First-principles data

Calculations on MgCN2 (No. 194) (under +2.25% shear between [1-100] and [0001]) with HISS yield a calculated Eg (direct) of 6.086 eV. With DFT-r2SCAN, we obtain for BaGaGe (No. 187) an atomic volume of 28 Å³ per atom. Calculations on Au4SnSb (No. 99) with DFT-r2SCAN (remark: doubtful: it relaxed to a cell whose proportions differ from the given one's by over 8%) yield a DOS within ~0.2 eV of EF of 0.314 states/eV per atom, a free-carrier plasma energy averaged over all directions of 6.100 eV, an in-plane Drude plasma frequency of 6.245 eV, a Drude plasma energy ħω_p along the c axis of 5.797 eV, a bulk resistivity × MFP, directional mean of 13.07 10⁻¹⁶ Ω m² and a basal-plane ρλ of 12.48 10⁻¹⁶ Ω m². Calculations on Sc6Sn2O (No. 225) with DFT-r2SCAN yield a DOS within ~0.2 eV of EF of 1.230 states/eV per atom. Calculations on Sn2GeSi5 (P-42m) with TPSS yield a calculated Eg (direct) of 0.362 eV. Calculations on MgRuPdIn (No. 216) with DFT-r2SCAN (remark: without LO-TO splitting) yield an ω_max(Γ) of 276 cm^-1. Calculations on K2AuBr2Cl2 (Cmmm) (-0.5% biaxial strain in the (001) plane) with DFT-PBEsol yield a DOS within ~0.2 eV of EF of 0.414 states/eV per atom, a strain energy of 0.104 meV atom⁻¹ and a mean biaxial stress (tension positive) of -0.160 GPa. Calculations on TlAlPAs (No. 115) with DFT (LDA) yield a min. optical phonon freq. at Γ (imag. as negative) of 36.88 cm^-1. With r2SCAN+SOC, we obtain for Ag2MgGeS2Te2 (No. 42) a ΔEf of -0.4 eV/atom. Calculations on Sn2Si2CGe3 (No. 38) (pressure: 8 GPa) with HSE12 yield a DOS within ~0.2 eV of EF of 0.059 states/eV per atom. With DFT (LDA), we obtain for orthorhombic KNbO3 (+1.6% equibiaxial strain in (010)) a mean high-frequency relative permittivity of 5.326 and a long-wavelength index of refraction (isotropic average) of 2.308. In the lab, unstrained KNbO3 (Amm2) shows an electronic permittivity of 4.69 and a refractive index of 2.33 (at 633 nm). Calculations on Ga3AsSb2 (P3m1) with DFT-r2SCAN yield a DOS within ~0.2 eV of EF of 0.021 states/eV per atom, a Hill-averaged shear modulus GH of 37.01 GPa, a polycrystalline Young's modulus (Hill) of 91.53 GPa, an elastic stiffness constant C11 of 111.6 GPa, an elastic stiffness constant C12 of 32.90 GPa and an elastic stiffness constant C13 of 27.27 GPa.